Calculated properties

rock-salt MgS in Fm-3m / r2SCAN+rVV10 / phonon thermal conductivity κph in the direction where it is highest, from the Boltzmann equation with r2SCAN at 300 K: 19.13 W/mK
FeSrSbO₅ in #55 / r2SCAN+U / net magnetic moment μ: 0.0 μ_B/atom
Nb₂TiO₆ in #31 / HSEsol / average volume per atom: 11 Å³ per atom
Cd₄OF₆ in #137 / r2SCAN meta-GGA / phonon thermal conductivity κph in the direction where it is highest, from the Boltzmann equation with r2SCAN at 300 K: 3.23 W/mK